[r²SCAN] IrBO3 (P6_322), (10-11) facet: γ_surf = 1.67 J m-2
[r²SCAN] MgI2 (P42/mnm): theoretical E_gap = 2.88 eV
[HSE06] Pb3BiNiNb3O13 (Pc): theoretical E_gap = 1.91 eV
[r²SCAN] LiCo3Ni4Si14 (R3): ρ_calc = 4.97 g/cm^3, energy relative to the most stable decomposition products = 34 meV atom⁻¹, atomization energy per atom = 4.92 eV per atom, Fermi-level density of states = 0.11 per eV per atom
[r²SCAN+rVV10] MgZnSe2 (Pmn2_1), (010) facet: γ_surf = 0.54 J m-2
[DD-RSH-CAM with spin-orbit coupling] NaCuAl2Te4 (I-4): theoretical E_gap = 2.62 eV
[r²SCAN] Fe3Cr3W8N16 (P-3m1) (remark: the magnetic order is undecided): max. atomic moment = 3.59 μ_B, μ_0M = 0.38 T, magnitude of the spin polarization at the Fermi level = 80 %, energy by which FM order is favored over the best competing order = -33 meV per magnetic atom
[Boltzmann equation in PET-MAD, on a structure that the potential relaxed and DFT didn't] Na4TeO5 (P2_1/c), temperature: 300: isotropic average of the lattice thermal conductivity κ_l at 300 K from MLP-based BTE calculations = 3.55 W/m·K, MLIP-BTE lattice thermal conductivity κ_L in the best-conducting direction at 300 K = 3.98 W/m·K, smallest eigenvalue of κ_lat (ML potential, phonon BTE, T = 300 K) = 3.13 W/m·K, κ_ph anisotropy ratio (max/min, 300 K, MLFF + BTE) = 1.27, isotropic average of κ_l at 300 K in the absence of isotopic disorder (MLFF-based Boltzmann transport calculation) = 3.56 W/m·K, average phonon broadening relative to mode frequency at 300 K from the BTE with a machine-learning force field = 2.37 %
[r²SCAN-L] Be2PH (Cmcm), element: P: mean σ_iso(³¹P) = 846 ppm, spread in σ_iso(³¹P) between sites = 0 ppm
[r²SCAN] Zr8Tc (P-1), no spin: enthalpy of formation = -0.10 eV per atom
[PET-MAD, anharmonic (SCPH), on a structure that the potential relaxed and DFT didn't] Na3AsTe4 (I-43m), temperature: 600: lowest static phonon frequency in the supercell at 600 K (SCPH, machine-learned potential) = 15 1/cm, lowest cell-doubling ω_static (SCPH, 600 K, MLIP) = 15 1/cm, static frequency of the lowest-lying zone-centre optic mode at 600 K by SCPH with a machine-learning interatomic potential = 31 1/cm, anharmonicity measure σ including zero-point motion at 600 K from SCPH with a machine-learned potential = 0.45, SCPH atomic volume at 600 K using a machine learning interatomic potential = 32.27 Å^3/atom, F_vib(600 K, SCPH, MLIP) = -245.5 meV atom⁻¹
[r²SCAN] Cs3KGe (I-43m): average volume per atom = 78.0 Å^3/atom
[r²SCAN+rVV10] Ga4GeSb2Se (I-42m): net magnetization = 0.00 μB/atom
[r²SCAN] ScWC2 (P6_3/mmc): net magnetization = 0.00 μB/atom
[HSE06 with spin-orbit coupling] Li3MgBiSe (R3m), donors: 10, acceptors: 10, bias: 0.3: theoretical E_g^dir − E_g = 0.09 eV, DOS effective mass of electrons in the n region = 0.80 m_0
[r²SCAN] W2RhPt3 (C2): bulk modulus K = 315 GPa
[r²SCAN] Cs3GaSb2 (Immm): enthalpy of formation = -0.58 eV per atom
[HSE06] CuB4As3S2 (I-4m2): theoretical E_gap = 1.18 eV
[r²SCAN+U] V2O5 (P4/n): enthalpy of formation = -2.30 eV per atom; vs experiment: V2O5 (Pmmn): formation enthalpy -1559 kJ/mol, or -2.3076 eV/atom (298 K)
[r²SCAN] Ti6Ta5NbN14 (P1): net magnetization = 0.00 μB/atom
[r²SCAN+rVV10] Ag3CdIn4 (R-3m), (11-20) surface: WF = 4.11 eV
[r²SCAN, from the optical spectrum] Li4ScTi3O8 (P-4m2): free-carrier plasma energy = 3.48 eV
[r²SCAN+rVV10] Ag2HgZn2 (P4/mbm): plasma frequency for light polarized along a = 6.08 eV, Drude plasma frequency for E ∥ b = 6.08 eV, Drude plasma frequency for E ∥ c = 6.03 eV, largest principal plasma frequency = 6.08 eV
[r²SCAN] BaCa2Ge3O9 (P-1): enthalpy of formation = -2.53 eV per atom
[r²SCAN] D03 Ta3W: average volume per atom = 17.4 Å^3/atom
[strained cells' stresses (r²SCAN)] AgP2 (P2_1/c), temperature: 600, bands: hse06, carriers: holes, doping: 19: longitudinal elastic modulus (AMSET input) = 112 GPa
[r²SCAN+rVV10] Cs2HgSbCl6 (Fm-3m): spin polarization of the current (negative for minority spin) = 0.00 %, rms Fermi velocity = 6.24 10⁵ m/s, lowest plasma frequency ω_p along any direction = 2.54 eV, resistivity–mean free path product = 49.2 10⁻¹⁶ Ω m², ρλ figure of merit along the optimum axis = 49.2 10⁻¹⁶ Ω m², ρ_0λ along the worst transport axis = 49.2 10⁻¹⁶ Ω m²
[r²SCAN] YCo2Si2 (P4/nmm): ρ_calc = 6.07 g/cm^3, energy relative to the most stable decomposition products = 84 meV atom⁻¹, atomization energy per atom = 5.26 eV per atom, Fermi-level density of states = 0.75 per eV per atom
[G0W0 with spin-orbit coupling] SrIn2AsP (Pnma): theoretical E_gap = 0.69 eV
[PBEsol] Os2TiAl (Fm-3m): net magnetization = 0.00 μB/atom
[r²SCAN+U] BaCu6O4 (I4_122): shear modulus of elasticity = 9 GPa, E = 25 GPa
[DD-r²SCANH] VOF3 (I4_1/a): energy by which the lowest direct gap exceeds the band gap with the DD-r2SCANH functional = 0.03 eV